At the PET-OMat-S (machine-learned potential) level, Fe4PdPtNi2 (space group P4/mmm) (1 + 1 superlattice) shows a volume per atom of 12.6 Å³ per atom.
According to GGA-PBEsol, AlGaPAs (space group Pmm2) (superlattice with 1/1 periodicity) has a mean separation ⟨d⟩ between aluminum and its 4 closest neighbors of 2.409 angstrom.
According to vdW-DF-cx, a free-standing 2D crystal of TiSSe (bilayer, 180° twist, Se on top of Se) has a DOS within ~0.2 eV of E$_F$ of 0.253 states/eV per atom and a binding energy per unit area between the two layers of 0.372 J/m².
According to r2SCAN+D3(BJ)+SOC, a sheet of WSSe (two layers, parallel, S over a hollow) (remark: doubtful) has an electron affinity (EA) of 3.44 eV.